oxygen at an interstitial site near the junction of monoclinic-phase HfO2(001) and amorphous SiO2, 2.2 Å into the monoclinic HfO2 from interface 1, bonded to 2 Hf + 1 O at charge +2, bonded to 2 Hf + 1 Si at charge -2 by HSE06 (remark: one site in one model; a metastable level; the defect moves or rebonds away from this site; not converged with the cell's size; its depth differs with its charge; this method missed its lab check) => ε_vert(-1→-2) − E_VBM(monoclinic HfO2) 3.49 eV, relaxation energy after the vertical transition from charge -1 to -2 1.84 eV, ε_vert(-2→-1) − E_VBM(monoclinic HfO2) 0.44 eV, relaxation energy after the vertical transition from charge -2 to -1 1.21 eV, ΔQ (-1/-2) 4.2 amu^½ Å
the reaction Mo((CH3)3CN)2Cl2* → Mo((CH3)3CN)2Cl* + Cl* on Mo(110) precovered with 11.4 O per nm², 1.75 nm² cell by rev-vdW-DF2 (remark: this method missed its lab check on clean surfaces' barriers; the layer has a lower arrangement that the search missed; the barrier may be too high, as the path starts above the reactants' lowest state; the layer rearranges into a higher form than its reference, and a lower one may exist; the clean surface's value is doubtful) => transition-state destabilization relative to the clean surface, both energies referenced to the gas (positive = less stable) 4.25 eV
amorphous InGaZnO_x (In/Ga/Zn molar ratio 1/3/6), O atom (bonded to 1 Ga and 2 Zn; 2.38 Å from the defect) at an O vacancy (charge +2; the missing O was bonded to 2 Ga and 1 Zn; nearest metals Ga at 1.8 Å, Zn at 1.9 Å, Ga at 2.7 Å, In at 3.1 Å and Zn at 3.1 Å) by LAK on r²SCAN geometries (remark: such values missed their lab check; a learned potential made the glass) => ¹⁷O C_Q -4.19 MHz
monolayer of WS2, one impact of a neutral 5 eV H atom, incident along the normal, on a line that passes 0.49 Å from S at the top and 1.42 Å from W 1.6 Å below the top, slab at 0 K, depths below the host's highest atom, negative above it by r²SCAN molecular dynamics (remark: one trajectory, not a mean) => potential energy change at 11.3 fs 0.09 eV, potential energy change at 13.4 fs -0.10 eV, potential energy change at 17.6 fs 0.09 eV, potential energy change at 21.8 fs 0.13 eV, potential energy change at 28 fs 0.21 eV, potential energy change at 32.2 fs 0.19 eV
Ir(111), with a quarter layer of O in fcc hollows (2×2), Cl atom (bonded to P; one of 3 alike) of intact adsorbed PCl3, coverage 0.98 per nm² by RPBE ΔSCF on r²SCAN+rVV10 geometries (remark: its lab check passed, but had no case like this; at best metastable, as a reacted form is lower) => Cl 2p3/2 core-level binding energy (CLBE, Fermi-level reference, aligned to one measured peak) 199.10 eV
CH3CCHC(CH3)O adsorbate on the Co/Si-terminated CoSi2(110) facet by r²SCAN+rVV10//rev-vdW-DF2 (remark: the same calculation in rev-vdW-DF2 missed its lab check) => formation energy E_f with respect to gaseous CH4, H2O and H2 3.98 eV
(01-12) surface of InF3, ligand transfer F* + AlCl(CH3)2 → Cl* + AlF(CH3)2, which hands Cl to a top In atom (originally bonded to 6 F; already with 1 Cl in place of as many F), surface area of 1.17 nm² per cell by RPBE//r²SCAN+rVV10 (remark: not checked against measurements; other bonds change too) => ΔE_rxn (separated reactants → separated products) -0.04 eV, reaction energy before product desorption, relative to the separated reactants -1.34 eV, E_des(product) 1.30 eV
intermediate in the aqueous cleavage of the Si-N bond of SiF3-N(SiH3)2 (a cluster model of silicon nitride) by F⁻, no further explicit waters, etchant at 1 mol/L, associative path; at this point: adduct by B3LYP-D4/C-PCM => distance between the central Si and the leaving N 1.740 angstrom